1. Mg4ZnSTe2Se2 (space group P1): HSE06 calculated band gap 3.09 eV
2. CuAgAs2O4 (space group P1): r2SCAN density 5.011 g/cm³, mean distance to the nearest neighbour 1.848 Å, lattice constant a 4.564 Å, lattice constant b 5.028 Å, lattice constant c 6.620 Å, mean distance from Cu to its 4 nearest neighbours 2.287 Å